Compound  Symmetry  Method  Electronic density of states at the Fermi level N(EF) [per eV per atom]
tetragonal ScMgPd2  P4/mmm  r²SCAN  0.43
monoclinic BaRhAuBi2  P21/m  r2SCAN+rVV10  0.43
monoclinic Ti4Nb2Ga3C3  C2/c  r²SCAN  0.38
tetragonal Ti3Ni2Pd  P4/mmm  r²SCAN  0.79
orthorhombic Sr2Pt3Al5  Ibam  r²SCAN  0.38
Cu4Te2SeS  I-42m  r²SCAN  0.62
YNi4Sn12  Im-3  r²SCAN  0.36
orthorhombic Zr2Co  Cmcm  r²SCAN  0.83
Y2Ga2Al  Immm  r²SCAN  0.61
tetragonal CaLaRh4Ge4  P4/mmm  r²SCAN  0.45
Pd2AuZn9  P4/mmm  r²SCAN  0.28
CaAl  I4/mmm  r²SCAN  0.52